Calculated properties

With RPBE, we obtain for RuSi (Pm-3m) (in uniaxial strain normal to (100), lateral lattice held) (remark: past the first instability in r2SCAN) a true stress at 30% elongation of 40.9 GPa, a true stress at 33% elongation of 41.7 GPa, a true stress at 36% elongation of 42.2 GPa, a true stress at 39% elongation of 42.4 GPa, a true stress at 42% elongation of 42.4 GPa and a true stress at 45% elongation of 42.1 GPa.